Calculated properties

- the reaction AlI3* → AlI2* + I* on Al/Co-terminated CoAl(110) precovered with 3.3 PF3 per nm², 0.91 nm² cell: rev-vdW-DF2 (remark: the layer rearranges into a higher form than its reference, and a lower one may exist) Al-I bond length in the transition state (breaking bond) 3.74 Å, imaginary frequency of the transition state (magnitude, rigid slab) 33 cm-1, q_ads(TS), net Bader charge 0.28 e, ZPVE correction to the forward barrier height -0.01 eV